Computed values

| Formula | Space group | System | Functional | V/N [Å³/atom] |
|---|---|---|---|---|
| Pt5Cu7 | Cm | +3% biaxial strain in the (001) plane | CHGNet 0.3.0 (machine-learned potential) | 13.7 |
| Mo2W2PdPt7 | Pmm2 | +1.5% biaxial strain in the (001) plane | EAM (force field) | 16.0 |
| orthorhombic Ni4AgCu | No. 38 | - | PET-OMat-S (machine-learned potential) | 12.1 |
| trigonal Si3GeSn2 | No. 156 | - | DFT-PBEsol | 24.8 |